Simulation summary

We ran r²SCAN+rVV10 on a surface Hf atom (bonded to 4 O, and to Cl of the adsorbate; 0.8 Å below the adsorbate-free surface's top heavy atom) beside reacted Cl2 (split into Cl (on Hf) and Cl (on O)) on bare, unpassivated (001) surface of the monoclinic polymorph of HfO2 (adsorbate coverage of 0.95 per nm²) (remark: the surface is metastable, as it has a lower form; other products may be lower) and found that its shortest Hf–O bond is 1.91 angstrom, its d_max(Hf–O) is 2.17 angstrom and its d(Hf–Cl_ads) is 2.38 angstrom.